Electrons in C4H14F5N2Sc (Ibam, no. 72) was studied in HSE06 + spin-orbit coupling, where its thermopower at 900 K for a doping level of 1e+18 cm⁻³ equals -851 μV K⁻¹, its thermopower at 900 K for a doping level of 1e+19 cm⁻³ equals -653 μV K⁻¹, its thermopower at 900 K for a doping level of 1e+20 cm⁻³ equals -454 μV K⁻¹ and its thermopower at 900 K for a doping level of 1e+21 cm⁻³ equals -253 μV K⁻¹. Holes in Bi2S3 (R-3m, no. 166) was studied in HSE06 + spin-orbit coupling, where its thermopower at 900 K for a doping level of 1e+18 cm⁻³ equals 20 μV K⁻¹.